r2SCAN molecular dynamics predicts that the recoil ejection of AlBr2 from the surface of clean Al(111) surface after addition of 4.8 Br/nm² (kick along the outward normal to the group AlBr2 as a whole, which has 1 Al-Al and 1 Al-Br bonds to the surface and whose Al lies 0.98 Å below the highest atom, 0.83 nm² cell at 0 K, one trajectory after a recoil of 4.764 eV, the departing fragment being the kicked atoms with any ligands that hung on them, less any that have broken away) has a greatest force pulling the departing fragment back of 1.73 eV/Å and a rise of the departing fragment at the greatest force of 2.00 Å.